DFT (r2SCAN) predicts that AgSeCN [R3m] has a formation energy of 0.3 eV atom⁻¹.